Calculated properties

DFT (PBEsol) gives wz-AlN:In (8.33 at.% of cations) with In in unbroken [0001] columns (Al44In4N48 supercell, zero stress) (remark: the same calculation in r2SCAN+rVV10 missed its lab check) a kt2 (electromechanical coupling) of 6.6 %.
ωB97M-V//r²SCAN+rVV10 gives SiCl4 adsorbed on bare amorphous InGaZnO4 (coverage 0.86 per nm², reacted: split into SiCl3 (on O and Zn) and Cl (on Ga), 1 Si-Cl bond opened) (remark: not checked against measurements; one small patch, and a learned potential made the glass; other products may be lower) an adsorption energy of the reacted state relative to the gas-phase molecule (negative if exothermic) of -3.19 eV.
r²SCAN+rVV10//rev-vdW-DF2 gives the reaction CH2C(CH)OH* → CH2C(CH)O* + H* on Ni(111) (remark: the same calculation in rev-vdW-DF2 missed its lab check) an Ea from the adsorbed reactant of 0.95 eV.
DFT (PBEsol) gives layered hexagonal (held flat) Ga0.75Sc0.25N with compensating vacancies on 4.17% of the cation sites and compensating vacancies on 4.17% of the N sites (no applied stress, one SQS realization with cell contents Ga34Sc12N46) (remark: not checked against measurements) a relative energy (wurtzite phase = 0) of 256.3 meV per formula unit.
r²SCAN + T-matrix and Boltzmann transport predicts that substitutional B on the N site in hexagonal gallium nitride (defect charge +4, off-center B resembling an interstitial next to a vacancy, scattering by free carriers excluded, 1e20 defects per cm³) (remark: this method missed its lab check on dopants that give free carriers; the defect's scattering is probably a little low; rough, as a distortion around the defect is nearly unstable) has a lattice thermal conductivity perpendicular to the c axis at 300 K of 52.3 W/m-K and a c-axis lattice thermal conductivity κL at 300 K of 51.7 W/m-K.
r²SCAN+rVV10 predicts that SiMe3(NHSiMe3) adsorbed on TiN(111), with a full layer of O in the places of the next N (molecularly adsorbed at 0.68 per nm²) (remark: an idealized termination; a bond of the surface opens) has a shortest bond from adsorbate N to surface Ti of 2.14 angstrom, a maximum adsorption-induced Si–N bond length change of 0.117 angstrom, a maximum adsorption-induced Si–C bond length change of -0.018 angstrom and a maximum adsorption-induced N–H bond length change of 0.016 angstrom.
DFT (r2SCAN) predicts that layered hexagonal (held flat) GaN with La on 16.7% of the cation sites (stress-free, one quasi-random Ga40La8N48 cell) (remark: not checked against measurements) has a relative energy (wurtzite phase = 0) of 400.1 meV per formula unit.
HSE06 on r²SCAN geometries gives a Zn atom (bonded to 5 O; to 4 O without the defect; 2.00 Å from the defect) at an O vacancy (charge +2; the missing O was bonded to 1 In and 3 Zn; nearest metals Zn at 2.0 Å, Zn at 2.0 Å, Zn at 2.3 Å, In at 2.7 Å and In at 3.3 Å) in non-crystalline In-Zn oxide of metal composition In:Zn = 2:1 (remark: such values missed their lab check; a learned potential made the glass) a C_Q (e²qQ/h) of ⁶⁷Zn of -15.6 MHz.
r²SCAN+rVV10 gives one molybdenum atom on an unsupported 1H-phase WS2 monolayer with one sulfur vacancy on the upper side (activated state for permeation through the membrane) an out-of-plane position relative to the sheet centre plane of 0.34 angstrom, a Mo Bader charge of 0.76 e, a m_Hirshfeld(Mo) of 0.26 μB, a N↑ − N↓ of 0 μB, a nearest-neighbour Mo–W distance of 2.33 angstrom and a nearest-neighbour Mo–S distance of 2.34 angstrom.
rev-vdW-DF2 gives CNH2* → CNH* + H* on Ir(111) (remark: not checked against measurements) a reaction energy with each species adsorbed separately of 0.50 eV.
HISS gives a Si dangling bond (backed by three O) near the interface of SiO2 on Si(110) (model 2) (3.5 Å into the amorphous SiO2 from interface 1, total charge 0, reaction: Si• + H2 → Si-H + H) (remark: one path at one site in one model; the same calculation in HSE06 missed its lab check) a formation energy of the initial state from the neutral dangling bond and gas-phase H2 of 0.10 eV, a TS energy referenced to the separated reactants, neutral dangling bond and gas-phase H2 of 0.73 eV, an EFS − E(DB⁰) − E(H2, gas) of 0.39 eV and a reaction energy for infinitely separated reactants and products of 0.33 eV.
hybrid DFT (HSE06) predicts that a Ge vacancy near the heterointerface of Si0.75Ge0.25 coherently grown on Si(001) (0.7 Å into the Si0.75Ge0.25 from interface 1, at a site bonded to 4 Si, Fermi level at the VBM of Si0.75Ge0.25, against Ge) (remark: one site in one model; the defect moves or rebonds away from this site; not checked against measurements) has a formation energy of the defect with charge q = -1 of 4.06 eV.
a mean-field microkinetic model on RPBE//rev-vdW-DF2 (worse than guessing on published processes) predicts that a thermal ALD recipe for RuAl that doses RuCl4, Al(N(CH3)2)3 and H2 in that order onto the Al-terminated RuAl(100) substrate (doses: 10 Pa for 2 s then 100 Pa for 10 s then 100 Pa for 10 s, with 5 s purges) (remark: this model missed its lab check; growth from the precursor alone may be false; the cycles deposit an excess of the co-reactant's metal, off the film's composition; the amount may depend on the film's assumed reach; the co-reactant alone keeps depositing its own metal) has a net growth per cycle of aluminum at a deposition temperature of 400 °C of 48 atoms/nm² and a net growth per cycle of ruthenium at a deposition temperature of 400 °C of 7.2 atoms/nm².
DFT (r2SCAN) gives Zr at the fcc Cu Σ13 (320)[001] symmetric tilt boundary (one impurity atom per 0.69 nm²) (remark: not checked against measurements) a solute segregation energy at the fracture surface, lowest-energy site of both surfaces, relative to a substitutional site in bulk Cu (negative means attraction to the surface) of -0.47 eV.
vdW-DF2 predicts that W(CO)6(ads) on clean Mo(110) (molecularly adsorbed at 0.89 per nm²) (remark: the same calculation in r2SCAN+rVV10 missed its lab check; partly dissociated, with a bond stretched by over 18%) has an adsorption energy (negative if bound) of -2.16 eV.
ωB97M-V/SMD//B3LYP-D4 predicts that the first transition state in the aqueous cleavage of the Si-Si bond of Si(SiH3)2F-SiH3 (a cluster model of silicon) by water (3 further explicit waters, in pure water, associative path; at this point: Si-O forms and 2 H transfers) has a WBI of the Si–Si bond to the leaving group of 0.95, an intrinsic atomic orbital (IAO) charge on the Si center of 0.59 e, an IAO-derived partial atomic charge on the Si being displaced of 0.36 e and a Wiberg bond index (WBI) for the incipient Si–O bond of 0.45.
r²SCAN on r²SCAN+rVV10 geometries gives a C atom (bonded to 2 H and 2 C; one of 2 alike) of intact adsorbed (benzene)(1,3-cyclohexadiene)ruthenium on Ru(0001), with a quarter layer of O in hcp hollows (2×2) (coverage 0.99 per nm²) a Bader effective charge of carbon in the ground state of 0.12 e.
transition-state theory on optB88-vdW//r²SCAN+rVV10 predicts that the reaction OH* + Hacac → acac* + H2O (Hacac = acetylacetone (enol)) on amorphous SiO2 with a methylated surface, used as a model of SiOCH, having 2.8 Si-CH3 and 1.4 OH per square nanometer (1.45 nm² periodic slab, gas held at 10 Pa) (remark: r2SCAN+rVV10 missed its lab check on sticking probabilities; a higher saddle may lie on the way; a lower path may exist; one patch of a glass that a learned potential made; the slab may have a lower form) has an Arrhenius activation energy for reaction from the adsorbed state (250 °C) of 1.40 eV, a log10 k_fwd (k_fwd in s⁻¹, adsorbed reactant) at 250 °C of -1.4, a log10(k_rev/s⁻¹) at 250 °C of 8.1 and a log10 of the reaction probability at 250 °C of -10.3.
r²SCAN-D4//ωB97X-D3(BJ) gives the gas-phase ion-pair formation e⁻ + ZnFBr → ZnBr⁺ + F⁻ + e⁻ (remark: not checked against measurements) a 0 K thermochemical limit for the reaction of 10.68 eV.
DFT (r2SCAN) gives an O atom (bonded to 4 In; 3.43 Å from the defect) at an O vacancy holding one H (charge -1; as H on metal; the missing O was bonded to 3 In; nearest metals In at 1.8 Å, In at 1.9 Å, In at 2.2 Å, In at 3.5 Å and In at 3.5 Å) in a-In2O3 (remark: such values missed their lab check; a learned potential made the glass; it may ionize in a larger cell; metals trap two of the electrons, and in HSE06 such forms are almost never as stable as charge +1) an oxygen-17 quadrupolar coupling C_Q of 1.98 MHz and an EFG asymmetry parameter η of 0.87.
LAK on r²SCAN geometries gives a Ga atom (with a share of the trapped electrons; neighbours O at 1.82, 1.94 and 2.02 Å; nearest metal Zn at 2.34 Å; 2.41 Å from the defect) at interstitial H (charge -1; as a hydroxyl; nearest metals Ga at 2.4 Å, In at 2.7 Å, In at 2.7 Å, In at 2.8 Å and In at 2.8 Å) in amorphous 2:1:1 indium-gallium-zinc oxide (remark: such values missed their lab check; a learned potential made the glass; metals trap two of the electrons, and in HSE06 such forms are almost never as stable as charge +1) a ⁷¹Ga quadrupolar coupling constant C_Q of -35.8 MHz and an EFG asymmetry parameter η of 0.45.
transition-state theory on rev-vdW-DF2//r²SCAN+rVV10 gives H2O adsorbed on a full inhibitor layer of butylphosphonic acid (bound by BuPO3H2 + OH* → PC4H10O3* + H2O; 4.7 per nm²) on amorphous Ta2O5 with 4.7 OH per nm² (1.27 nm² cell) (remark: r2SCAN+rVV10 missed its lab check on layers' densities and losses; one patch of a glass that a learned potential made; the reference surface relaxed to a lower form; the slab has a lower form) an Arrhenius activation energy of molecular desorption at 250 °C of 0.45 eV, a log10 of the rate coefficient for molecular desorption in s⁻¹ at 150 °C of 10.5, a log10 of the rate coefficient for molecular desorption in s⁻¹ at 250 °C of 11.5, a log10 of the rate coefficient for molecular desorption in s⁻¹ at 350 °C of 12.2 and a log10 of the rate coefficient for molecular desorption in s⁻¹ at 450 °C of 12.7.
DD-RSH-CAM gives a Cr interstitial in cubic indium arsenide in F-43m (remark: a lower state may be missing; a charge may not be stable; a further charge may be stable; this method missed its lab check) a maximum stable charge state, q_max of 2 e.
harmonic transition-state theory on r²SCAN+rVV10//rev-vdW-DF2 gives the reaction Ni(PF3)4* → Ni(PF3)3* + PF3* on Al/Ni-terminated NiAl(110) precovered with 4.9 Al(CH3) per nm² (periodic surface cell of 1.64 square nanometres) (remark: the same calculation in rev-vdW-DF2 missed its lab check on clean surfaces' barriers; only an estimate, as no saddle converged) a log10 of the forward rate constant in s⁻¹ at 200 °C of 5.1, a log10 of the forward rate constant in s⁻¹ at 300 °C of 6.3, a log10 of the forward rate constant in s⁻¹ at 400 °C of 7.2 and a log10 of the site-normalized backward rate constant in s⁻¹ at unit coverages, 300 °C of -4.0.